r2SCAN run on Sr2TaNbF14 [Pm], +1.5% biaxial strain in the (001) plane, other dimensions held finished: strain energy E_s = 2.314 meV per atom, ⟨σ_∥⟩ (tension positive) = 1.793 GPa
PBEsol run on SrCaYAgSe4 [P2/m], +1.6% biaxial strain in the (001) plane, other dimensions held finished: strain energy E_s = 5.138 meV per atom, ⟨σ_∥⟩ (tension positive) = 1.967 GPa
r2SCAN+rVV10 run on ordered Ge0.5Si0.5C [P-6m2], +0.5% uniaxial strain along [11-20] finished: strain energy E_s = 0.502 meV per atom, uniaxial stress (tension positive) = 2.200 GPa
PBEsol run on wurtzite cadmium sulphide, -1% uniaxial strain along [0001] finished: strain energy E_s = 0.497 meV per atom, uniaxial stress (tension positive) = -0.642 GPa
PET-OMat-S (machine-learned potential) run on HgZn4Te5 [I-4m2], +2.4% shear strain between [100] and [001] finished: strain energy E_s = 1.467 meV per atom, shear stress σ_s = 0.639 GPa
SevenNet-l3i5 (machine-learned potential) run on wurtzite cadmium telluride, +3% biaxial strain in the (11-20) plane finished: strain energy E_s = 10.35 meV per atom, ⟨σ_∥⟩ (tension positive) = 1.512 GPa
AM05 run on ordered AgBr0.2I0.8 [I4/mmm], +1% biaxial strain in the (110) plane finished: strain energy E_s = 1.219 meV per atom, ⟨σ_∥⟩ (tension positive) = 0.700 GPa
SevenNet-0 (machine-learned potential) run on D1a MoNi4, +1.5% biaxial strain in the (001) plane finished: strain energy E_s = 2.055 meV per atom, ⟨σ_∥⟩ (tension positive) = 1.797 GPa
r2SCAN+D3(BJ)-ATM run on stannite-type Cu2CdGeTe4, +0.8% uniaxial strain along [001] finished: strain energy E_s = 0.210 meV per atom, uniaxial stress (tension positive) = 0.305 GPa
PBEsol run on wurtzite beryllia, -2.25% uniaxial strain along [0001], other dimensions held finished: strain energy E_s = 5.564 meV per atom, uniaxial stress (tension positive) = -11.10 GPa
r2SCAN run on In3GaP3As [Amm2], +2% biaxial strain in the (001) plane finished: strain energy E_s = 5.933 meV per atom, ⟨σ_∥⟩ (tension positive) = 1.862 GPa
r2SCAN+D3(BJ)-ATM+SOC run on Ba2BiSbO6 [C2/m], +2% uniaxial strain along [100] finished: strain energy E_s = 3.201 meV per atom, uniaxial stress (tension positive) = 3.250 GPa
r2SCAN+D3(BJ)-ATM run on Y2AlN3 [Immm], +2.4% biaxial strain in the (010) plane, other dimensions held finished: strain energy E_s = 19.91 meV per atom, ⟨σ_∥⟩ (tension positive) = 9.736 GPa
PBEsol run on strontium aluminum niobate (Sr2AlNbO6) [Fm-3m], +2% biaxial strain in the (001) plane, other dimensions held finished: strain energy E_s = 11.09 meV per atom, ⟨σ_∥⟩ (tension positive) = 7.575 GPa
HSE06 run on Mg2NbPd3 [P4/mmm], +2% biaxial strain in the (100) plane (remark: doubtful) finished: strain energy E_s = 7.202 meV per atom
HSE06 run on Si5CGe4 [I-4m2], +2.4% shear strain between [110] and [001] finished: strain energy E_s = 2.823 meV per atom, shear stress σ_s = 2.012 GPa
PBEsol run on Cu2InGaSe2Te2 [C2], +1.5% biaxial strain in the (001) plane finished: strain energy E_s = 3.599 meV per atom, ⟨σ_∥⟩ (tension positive) = 1.507 GPa
r2SCAN run on SrZnCdF6 [P312], -1% biaxial strain in the (0001) plane finished: strain energy E_s = 0.778 meV per atom, ⟨σ_∥⟩ (tension positive) = -0.809 GPa
PBEsol run on ordered Sr0.75Ca0.25Br2 [I4/mmm], +3% uniaxial strain along [001], other dimensions held finished: strain energy E_s = 5.590 meV per atom, uniaxial stress (tension positive) = 1.833 GPa
MACE-MPA-0 (machine-learned potential) run on vanadium monoselenide (VSe) [P6_3/mmc], -2% uniaxial strain along [0001] (remark: not the ground state) finished: strain energy E_s = 1.189 meV per atom, uniaxial stress (tension positive) = -1.026 GPa
r2SCAN run on ordered Mg0.8Zn0.2O [Immm], -3% biaxial strain in the (010) plane, other dimensions held finished: strain energy E_s = 25.03 meV per atom, ⟨σ_∥⟩ (tension positive) = -15.23 GPa
PBEsol run on rubidium magnesium chloride (RbMgCl3) [Pm-3m], -1% biaxial strain in the (110) plane finished: strain energy E_s = 1.228 meV per atom, ⟨σ_∥⟩ (tension positive) = -0.725 GPa
WC run on ordered BaSe0.75Te0.25 [I4/mmm], +1% uniaxial strain along [110], other dimensions held finished: strain energy E_s = 0.578 meV per atom, uniaxial stress (tension positive) = 0.631 GPa
SevenNet-0 (machine-learned potential) run on HfMoGe [Pnma], +0.5% biaxial strain in the (010) plane finished: strain energy E_s = 0.260 meV per atom, ⟨σ_∥⟩ (tension positive) = 0.480 GPa
PBEsol run on quicklime (CaO), -2% biaxial strain in the (110) plane finished: strain energy E_s = 9.199 meV per atom, ⟨σ_∥⟩ (tension positive) = -5.282 GPa
r2SCAN+D3(BJ) run on Zr3SeS5 [R3], -1% biaxial strain in the (0001) plane finished: strain energy E_s = 2.377 meV per atom, ⟨σ_∥⟩ (tension positive) = -1.666 GPa
HSE12 run on GeSiC [Imm2], +3% uniaxial strain along [100] finished: strain energy E_s = 10.99 meV per atom, uniaxial stress (tension positive) = 8.137 GPa
r2SCAN+rVV10 run on ScIn2N3 [P-3m1], -2.25% biaxial strain in the (0001) plane finished: strain energy E_s = 18.67 meV per atom, ⟨σ_∥⟩ (tension positive) = -10.95 GPa
PET-OMat-S (machine-learned potential) run on RuNi2Cu [P-6m2], -0.5% biaxial strain in the (11-20) plane finished: strain energy E_s = 0.566 meV per atom, ⟨σ_∥⟩ (tension positive) = -1.532 GPa
r2SCAN run on ordered InP0.8Sb0.2 [I-4m2], -3% biaxial strain in the (001) plane, other dimensions held finished: strain energy E_s = 22.97 meV per atom, ⟨σ_∥⟩ (tension positive) = -4.771 GPa
PBEsol run on AlB3N4 [P-4m2], +2.4% biaxial strain in the (001) plane finished: strain energy E_s = 15.85 meV per atom, ⟨σ_∥⟩ (tension positive) = 14.86 GPa
GFN1-xTB (tight binding) run on Ga2Al2BP5 [R3m], +1.5% biaxial strain in the (10-10) plane, other dimensions held finished: strain energy E_s = 5.164 meV per atom, ⟨σ_∥⟩ (tension positive) = 2.658 GPa